The (101) surface plane of tetragonal Cs2Ga3 in I4/mmm, No. 139 (17.3 Å thin film) was studied in HSE, where its calculated band gap equals 0.0 eV. Within HSEsol, the (010) surface of MnFe3Co in Imm2 (3.5 Å film) is found to have a calculated band gap of 0.0 eV. Within HSE, the (110) surface plane of tetragonal IrPtNi3Al5 in P4mm, No. 99 (6.2 Å thin film) is found to have a calculated band gap of 0.0 eV. The (10-10) surface plane of trigonal AlSiO3 in P-31m, No. 162 (12.3 Å thin film) was studied in HISS, where its calculated band gap equals 5.7 eV.